Q: What does HSE06 on r2SCAN geometries give for an O atom (bonded to 1 In, 1 Ga and 1 Zn; 2.92 Å from the defect) at an O vacancy holding one H (charge -1; as H on metal; the missing O was bonded to 2 In and 1 Zn; nearest metals In at 1.9 Å, Zn at 2.2 Å, In at 2.2 Å, Ga at 3.3 Å and Ga at 3.6 Å) in amorphous InGaZnO4 (remark: such values missed their lab check; a learned potential made the glass; it may ionize in a larger cell; metals trap two of the electrons, and in HSE06 such forms are almost never as stable as charge +1; includes a lasting rearrangement of the glass)?
A: The ¹⁷O QCC (C_Q) is 5.70 MHz.